Simulation summary

When F6LiPu (R-3, #148) is calculated with r²SCAN+U, the NN Li–F separation is 2.01 Å and the NN Pu–F separation is 2.07 Å.